First-principles data

DFT (LDA) predicts that trigonal Mg3Cd3Se5Te (space group P3m1) (uniaxial strain ∥ [0001]: -0.8%) has a uniaxial stress, positive in tension of -0.494 GPa.
DFT-PBEsol gives orthorhombic CdPtAgAu5 (space group Immm) a density of states within about 0.4 eV of the Fermi level of 0.325 states/eV per atom, a shear modulus (Hill average) of 32.93 GPa, a Young's modulus (Hill average) of 92.68 GPa, a highest zone-centre vibration of the computed cell of 172.3 cm⁻¹, an energy of mixing from Pt2AgAu5 and Cd2AgAu5 in the I4/mmm structure of -4.615 meV/atom and a Poisson's ratio (Hill average) of 0.407.
r2SCAN+rVV10 gives Sc4Ti2MgZnN2 (space group I4/mmm) an energy of formation of -0.97 eV/atom.
PET-OMAD-S (machine-learned potential) predicts that monoclinic Ca2Os2Ge2C (space group C2/m) (applied [010]–[001] shear of +3.6%) (remark: without LO-TO splitting) has a top optical phonon of 928 cm-1.
HISS predicts that monoclinic Ta2MoCO2 (space group Pm) has a density of states within about 0.2 eV of the Fermi level of 0.323 states/eV per atom.
AM05 gives rhombohedral K2TlPBr6 (space group R-3) an energy of formation of -1.01 eV/atom.
hybrid DFT (HSE06) predicts that La2Zn2AsSbO2 (space group P4mm) (+2.4% biaxial strain in the (001) plane) has a lowest optical phonon at the zone centre (negative if imaginary) of 49.61 cm⁻¹.
r2SCAN+rVV10 gives hexagonal GeSi3 (space group P-6m2) a calculated smallest direct gap of 1.066 eV.
rSCAN gives trigonal diniobium carbide (Nb2C) (space group P-3m1) (uniaxial strain ∥ [0001]: -3.6%) a volume of 13.8 Å³/atom.
SevenNet-0 (machine-learned potential) gives trigonal Ti5HfCN5 (space group P3m1) a lowest optical phonon at the zone centre (negative if imaginary) of 86.97 cm⁻¹.
r2SCAN-L gives cubic Cs3RbAu4 (space group Pm-3m) an energy of formation of -0.38 eV/atom.
PET-MAD-S 1.6 (machine-learned potential) gives orthorhombic Li3Cl2At (space group Imm2) an energy of formation of -1.80 eV/atom.
DFT (r2SCAN) gives rhombohedral V6WO12 (space group R-3) a density of states within about 0.4 eV of the Fermi level of 0.295 states/eV per atom and a spin polarisation near the Fermi level of 99.83 %.
r2SCAN+SOC gives tetragonal HfTiCu (space group I4mm) a density of states within about 0.2 eV of the Fermi level of 0.510 states/eV per atom and a mean Fermi velocity of 3.393 10⁵ m/s.
DFT-PBEsol gives monoclinic CdSnZn2Te4 (space group C2/m) (biaxially strained by +1% in the (010) plane) (remark: without LO-TO splitting) a top optical phonon of 143 cm-1.
PET-OMat-S (machine-learned potential) predicts that orthorhombic Zr2TiV3O2 (space group Imm2) (remark: doubtful: the cell and its end members may not have kept one structure) has an energy of mixing from ZrTi2O and ZrV2O in the Cmmm structure of -14.20 meV/atom.
DFT (r2SCAN) gives tetragonal ScPt2Ga (space group I4/mmm) a density of states within about 0.2 eV of the Fermi level of 0.266 states/eV per atom, a mean Fermi velocity of 3.461 10⁵ m/s, a Drude plasma energy (mean over directions) of 2.426 eV, a Drude plasma energy (in the basal plane) of 2.124 eV, a Drude plasma energy (along c) of 2.938 eV and a resistivity times mean free path, ρλ (mean over directions) of 45.83 10⁻¹⁶ Ω m².
DFT-PBEsol predicts that rhombohedral NaAlSn2O6 (space group R3) has a mean electron mass of 0.28 m_e.
mBEEF predicts that Ti2ZnGe (space group I4/mmm) has a density of states within about 0.2 eV of the Fermi level of 0.621 states/eV per atom and a mean Fermi velocity of 3.929 10⁵ m/s.
DFT-PBEsol gives rhombohedral InGaY2N4 (space group R3m) (+3.6% strain along [11-20], no Poisson relaxation) a lowest optical phonon at the zone centre (negative if imaginary) of 51.17 cm⁻¹.
DFT-PBEsol gives cubic RbKBr2 (space group Fm-3m) a lowest optical phonon at the zone centre (negative if imaginary) of 79.76 cm⁻¹, a mean electronic relative permittivity of 2.986, a long-wavelength refractive index (mean over directions) of 1.728 and a birefringence (extraordinary less ordinary index) of 0.000.
DFT (r2SCAN) gives trigonal CsPbTlCl6 (space group P312) (biaxially strained by -1% in the (11-20) plane) a volume of 37.8 Å³/atom.
DFT (r2SCAN) gives HfTaN2 (space group P-3m1) a volume of 11.3 Å³/atom.
DFT-PBEsol predicts that rhombohedral Pt4S7Te (space group R3m) has a shear modulus (Hill average) of 25.07 GPa, a Young's modulus (Hill average) of 64.82 GPa, an elastic constant C11 of 87.80 GPa, an elastic constant C12 of 33.25 GPa and an elastic constant C13 of 31.97 GPa.